Calculated properties

Ir(C2H4)2(acac) adsorbed on Ir(211) precovered with 4.4 Al per nm², 1.82 nm² cell, acac: acetylacetonate
functional: r2SCAN+rVV10//rev-vdW-DF2
remark: the same calculation in rev-vdW-DF2 missed its lab check on clean surfaces; an adsorbed state may be short-lived
adsorption energy (negative if bound): -4.26 eV

Mo(CO)6 adsorbed on Mo(321) already carrying 10.8 H adatoms per square nanometre, lateral cell area: 1.67 nm²
functional: rev-vdW-DF2
remark: this method missed its lab check on clean surfaces; it may split as it lands
adsorption energy (negative if bound): -3.67 eV